Within r2SCAN+rVV10, H-adsorbed Cu(100) (θ = 1.0 H/nm², initially adsorbate-free surface) (1.01 nm² supercell) (remark: from a provisional projection) is found to have a mean H-Cu ICOHP (added H bonded to 4 Cu) of -0.95 eV and a mean H-Cu bond order ICOBI (added H bonded to 4 Cu) of 0.12.